According to r2SCAN, a Zn atom (bonded to 5 O; 3.21 Å from the defect) at an O vacancy holding two H (charge 0; as two H on metals; the missing O was bonded to 2 In and 1 Zn; nearest metals In at 2.0 Å, Zn at 2.1 Å, In at 2.1 Å, Zn at 3.6 Å and Zn at 3.6 Å) in a-InGaZnO₄ (low density, 5.53 g/cc) (remark: such values missed their lab check; a learned potential made the glass) has a ⁶⁷Zn quadrupolar coupling constant C_Q of -16.4 MHz and an EFG asymmetry parameter η of 0.50.